| compound | system | theory | remark | result |
|---|---|---|---|---|
| α-cristobalite SiO2(101) with 4.9 Si-H per nm² | O atom (in HO2; bonded to O, and to Si of the surface) of reacted O3 (split into OH (with H from the slab, on Si) and HO2 (with H from the slab, on Si)), coverage 0.61 per nm² | PBEsol ΔSCF on r2SCAN+rVV10 geometries | its lab check passed, but had no case like this; other products may be lower; less sure, as electrons probably drifted into a level that the hole pulls down | E$_B$(O 1s) (adsorbate-free surface E$_{vac}$ = 0, calibrated to one experimental line) 538.88 eV; oxygen 1s core-electron binding energy shift (ΔCEBE) from the same level in the substrate 1.18 eV |
| amorphous HfO$_2$ with 6.7 OH groups/nm² | surface O atom (bonded to 3 Hf, and to B of the adsorbate; 3.6 Å below the adsorbate-free surface's top heavy atom) beside intact adsorbed BH3, adsorbed at a surface density of 0.84 × 10¹⁴ per cm² | PBEsol ΔSCF on r2SCAN+rVV10 geometries | its lab check passed, but had no case like this; one small patch, and a learned potential made the glass | E$_B$(O 1s) (adsorbate-free surface E$_{vac}$ = 0, calibrated to one experimental line) 535.92 eV; oxygen 1s core-electron binding energy shift (ΔCEBE) from the same level in the substrate 1.40 eV |
| hydroxylated α-Al$_2$O$_3$(0001) termination with 15.3 μ-OH/nm² | surface O atom (bonded to 2 Al, and to Al of the adsorbate; 0.1 Å below the adsorbate-free surface's top heavy atom; one of 2 alike) beside the adsorbed product of the step O-H* + O-AlMe(OiPr)* → (O)2Al(OiPr)* + CH4 (earlier: AlMe2(OiPr) monomer binds at O-H and loses Me as CH4), adsorbed at a surface density of 0.73 × 10¹⁴ per cm² | PBEsol ΔSCF on r2SCAN+rVV10 geometries | its lab check passed, but had no case like this; the product may have lower forms | E$_B$(O 1s) (adsorbate-free surface E$_{vac}$ = 0, calibrated to one experimental line) 534.10 eV; oxygen 1s core-electron binding energy shift (ΔCEBE) from the same level in the substrate -0.24 eV |
| ZrO$_2$(-111) (monoclinic, hydroxylated, bridging OH at 4.5 nm⁻²) | surface O atom (bonded to H and Zr, and to Ta of the adsorbate; 0.8 Å above the adsorbate-free surface's top heavy atom) beside intact adsorbed Ta(NMe2)5, adsorbed at a surface density of 0.75 × 10¹⁴ per cm² | r2SCAN ΔSCF on r2SCAN+rVV10 geometries | its lab check passed, but had no case like this; at best metastable, as a reacted form is lower; a bond of the surface opens | E$_B$(O 1s) (adsorbate-free surface E$_{vac}$ = 0, calibrated to one experimental line) 535.43 eV; oxygen 1s core-electron binding energy shift (ΔCEBE) from the same level in the substrate 0.77 eV; O 1s BE shift from the substrate line (initial-state part only) -0.03 eV; final-state term of ΔE$_B$(O 1s) relative to the substrate peak 0.80 eV |